Computed values

| crystal | space group | case | lab value | theory | remark | conduction-band effective mass [m_e] |
|---|---|---|---|---|---|---|
| AgCrO2 | C2/m | on the lattice of NaCrO2 | - | rSCAN | doubtful | 0.43 |
| SnGeSi2O8 | P1 | +1.5% uniaxial strain along [001] | - | r²SCAN | - | 0.70 |
| Sn3ZrSe8 | P-3m1 | -1.5% isotropic strain within the (0001) plane | - | rVV10 | doubtful: the gap is so narrow that the bands may be inverted | 0.48 |
| Ba2CsAsCl2 | P-6m2 | - | - | revPBE | - | 0.37 |
| Ba2HfTiO6 | P4/mmm | at 8 GPa | - | vdW-DF | - | 0.70 |
| NbScPb2O6 | P4/mmm | - | - | r²SCAN | doubtful | 0.47 |
| WCu2Na2O6 | C2/m | - | - | GGA-PBEsol | doubtful | 5.34 |
| B6O | R-3m | -1.5% uniaxial strain along [0001] | - | r²SCAN | - | 0.33 |
| Nb2O5 | P2/m | -3% uniaxial strain parallel to [010] | unstrained Nb2O5 (phase not stated): electron mass = 3 m_e (density-of-states) | GGA-PBE | doubtful | 0.94 |
| GeHfO4 | P-3m1 | P3m1 order with 38% unlike pairs | - | GGA-PBE | - | 0.44 |
| AlGaInP3 | P3m1 | - | - | PBE+D3 | - | 0.13 |
| PTaF8 | Cmmm | - | - | GGA-PBE | doubtful | 6.95 |
| GeCP2H5I3 | Amm2 | - | - | r²SCAN | - | 0.41 |
| TaLiO3 | P4/mbm | - | - | GGA-PBE | - | 0.46 |
| Cd3BeSe2Te2 | P3m1 | - | - | GGA-PBE | - | 0.08 |
| MnO2 | P42nm | +1% uniaxial strain along [110], other dimensions held | - | r²SCAN | - | 1.28 |
| thortveitite-type Cd2As2O7 | - | - | - | GGA-PBEsol | - | 0.27 |
| AlTaO4 | C2/m | -3.6% biaxial strain in the (001) plane, other dimensions held | - | GGA-PBEsol | - | 1.06 |
| Cd6Hg2MgZnTe10 | Pm | - | - | GGA-PBE | doubtful: the gap is so narrow that the bands may be inverted | 0.03 |
| AlNa3CSe | Ima2 | -1% isotropic strain within the (001) plane | - | GGA-PBEsol | - | 0.17 |
| ordered GaP0.4As0.6 | I-4m2 | (001) in-plane biaxial strain of -2.4%, no out-of-plane cell relaxation | - | GGA-PBE | - | 0.06 |
| Nb2Ba4O9 | P-3m1 | - | - | SCAN | doubtful | 0.77 |
| anatase-type SnO2 | - | - | SnO2 (rutile, P42/mnm): electron mass = 0.24 m_e | mBJ | - | 0.30 |
| ScIn5N6 | P31m | - | - | SCAN | - | 0.14 |